Pt2Pb7Sn (Cm, No. 8), substitutional Sb on the Pb site (SbPb) (site 5 of 5), 14.3% Sb
functional: r²SCAN
electronic density of states near the Fermi level (within about 0.4 eV): 0.471 states/eV per atom

inverse Heusler Mn2RuSi, neutral vacancy on the Mn sublattice (VMn) (next to 4 Mn and 4 Si), 32-atom cell
functional: GGA-PBEsol
remark: doubtful
electronic density of states near the Fermi level (within about 0.4 eV): 0.550 states/eV per atom
spin polarization P close to the Fermi level: 69.42 %
total spin magnetic moment of the cell: 15.2 μ_B
maximum atom-resolved spin moment: 2.661 μ_B

WReO6 (P4/mmm, No. 123), neutral vacancy on the Re sublattice (VRe), 32-atom cell
functional: GGA-PBE
remark: doubtful
electronic density of states near the Fermi level (within about 0.4 eV): 0.442 states/eV per atom

Nb4BCP2 (P-3m1, No. 164)
functional: GGA-PBEsol
electronic density of states near the Fermi level (within about 0.4 eV): 0.267 states/eV per atom